Calculated properties

crystal  system  functional  mean number of bonds to the surface [per molecule]  mean bond length from the molecule's O to the surface's Cu [Å]
bare (111)-oriented copper surface  ordered monolayer of the phosphonic acid C2H7O3P (R-PO(OH)2 → RPO3H* + ½ H2, R = ethyl), 3.64 molecules per nm², 1 per cell  rev-vdW-DF2  3  2.16